DFT results

Ag1 K1 O4 S1 [I-4, tetragonal] / PBEsol+U+D3 / conduction-band effective mass: 0.62 m0